Calculated properties

Formula & System & Method & Remark & Result \\
\hline
bare wurtzite ZnO(10-10) & reaction Hf(NMe2)4 → Hf(NMe2)3* + NMe2* (dissociative adsorption), 1.34 nm² cell & r²SCAN+rVV10 & - & interatomic distance of the newly created Hf-O bond in the reaction product 2.11 Å; interatomic distance of the newly created N-Zn bond in the reaction product 1.91 Å \\
hydroxylated m-ZrO$_{2}$($\bar{1}$11) with 4.5 × 10¹⁴ bridging OH/cm² & reaction HfI4 → HfI3* + I*, A = 1.33 nm² per cell & r²SCAN+rVV10 & - & interatomic distance across the newly formed Hf–O bond in the relaxed product 2.04 Å; interatomic distance across the newly formed I–Zr bond in the relaxed product 2.95 Å \\
α-cristobalite SiO$_{2}$(101) surface with a single-silanol density of 4.9 nm⁻² & reaction In-O-H* + HfCl4 → In-O-HfCl3* + HCl (next cycle's ligand exchange; following O-H* + InMe3 → O-InMe2* + CH4 and then O-InMe2* + H2O → O-InMe(OH)* + CH4 and then O-InMe(OH)* + H2O → O-In(OH)2* + CH4; the grafted In is bonded to one O and one OH of the surface), A = 1.63 nm² per surface cell & r²SCAN+rVV10 & - & interatomic distance of the newly created Hf-O bond in the reaction product 1.89 Å \\
Ge(100)-(2×1), with one OH and one H on each dimer, and every OH on the same side of the row & reaction O-H* + HfCl4 → O-HfCl3* + HCl (first ligand exchange), 1.28 nm² cell & r²SCAN+rVV10 & - & interatomic distance of the newly created Hf-O bond in the reaction product 1.90 Å \\
monoclinic HfO$_{2}$($\bar{1}$11) with hydroxyl coverages of 2.3 OH/nm² (terminal) and 2.3 OH/nm² (bridging) & reaction OH* + CF3COOH → O2CCF3* + H2O (surface group's replacement), A = 1.31 nm² per surface cell & r²SCAN+rVV10 & - & interatomic distance of the newly created Hf-O bond in the reaction product 2.24 Å \\
OH-terminated amorphous TiO$_{2}$ (4.1 OH nm⁻²) & reaction O-H* + Hf(MeCp)2Me(OMe) → O-Hf(MeCp)2(OMe)* + CH4 (Hf(MeCp)2Me(OMe) = methoxo(methyl)bis(methylcyclopentadienyl)hafnium), A = 1.46 nm² per cell & r²SCAN+rVV10 & one patch of a glass that a learned potential made & interatomic distance across the newly formed Hf–O bond in the relaxed product 1.99 Å \\
amorphous MoO$_{3}$ surface bearing 4.1 OH groups per square nanometer, a model of the native oxide on Mo metal & reaction O-H* + HfI4 → O-HfI3* + HI, A = 1.46 nm² per cell & r²SCAN+rVV10 & a structure isn't fully relaxed; one patch of a glass that a learned potential made & interatomic distance across the newly formed Hf–O bond in the relaxed product 1.99 Å \\
hydroxylated α-Al2O3(1-102), with 4.1 terminal OH and 4.1 bridging OH per nm² & reaction O-H* + HfCl4 → O-HfCl3* + HCl (first ligand exchange), A = 1.22 nm² per surface cell & r²SCAN+rVV10 & - & interatomic distance of the newly created Hf-O bond in the reaction product 2.14 Å \\
amorphous Ta2O5 with 4.7 OH per nm² & reaction O-H* + HfCl4 → O-HfCl3* + HCl, 1.27 nm² cell & r²SCAN+rVV10 & one patch of a glass that a learned potential made; other bonds change too; the slab has a lower form & interatomic distance across the newly formed Hf–O bond in the relaxed product 1.94 Å \\
Cu2O(100) with 5.6 bridging OH per nm² (a model of copper's native oxide) & reaction O-H* + HfCpCl3 → O-HfCl3* + CpH (HfCpCl3 = trichloro(cyclopentadienyl)hafnium), 1.43 nm² cell & r²SCAN+rVV10 & - & interatomic distance across the newly formed Hf–O bond in the relaxed product 1.90 Å \\
β-Si3N4(0001) with 6.0 OH and 6.0 NH per nm² & reaction O-H* + HfCp2Me2 → O-Hf(C5H5)2Me* + CH4 (HfCp2Me2 = bis(cyclopentadienyl)dimethylhafnium), 1.50 nm² cell & r²SCAN+rVV10 & the slab has a lower form & interatomic distance across the newly formed Hf–O bond in the relaxed product 2.03 Å \\
amorphous InGaZnO$_{4}$ with a surface OH concentration of 6.9 per nm² & reaction O-Hf(NMe2)3* + H2O → O-Hf(NMe2)2(OH)* + HNMe2 (co-reactant's ligand exchange; following O-H* + Hf(NMe2)4 → O-Hf(NMe2)3* + HNMe2; the grafted Hf is bonded to one O and one OH of the surface), A = 1.16 nm² per surface cell & r²SCAN+rVV10 & one patch of a glass that a learned potential made; other bonds change too & interatomic distance of the newly created Hf-O bond in the reaction product 2.04 Å; interatomic distance of the newly created H-O bond in the reaction product 0.96 Å \\
Si(100)-(2×1), with one OH and one H on each dimer, and every OH on the same side of the row & reaction O-H* + HfCl4 → O-HfCl3* + HCl (first ligand exchange), 1.18 nm² cell & r²SCAN+rVV10 & - & interatomic distance of the newly created Hf-O bond in the reaction product 1.92 Å \\
bare rutile SnO2(110) & reaction HfCl4 → HfCl3* + Cl* (dissociative adsorption), A = 1.29 nm² per surface cell & r²SCAN+rVV10 & sensitive to the slab's thickness & interatomic distance of the newly created Hf-O bond in the reaction product 2.03 Å; interatomic distance of the newly created Cl-Sn bond in the reaction product 2.36 Å \\